compound  space group  functional  crystallographic density D$_x$ [g/cm³]  energy above the lowest-energy combination of other phases [meV atom⁻¹]  energy of cohesion [eV atom⁻¹]  DOS at the Fermi level [per eV per atom]
Gd$_2$Ir$_3$Si$_5$  Ibam, no. 72  r2SCAN meta-GGA  10.28  -35  6.30  0.33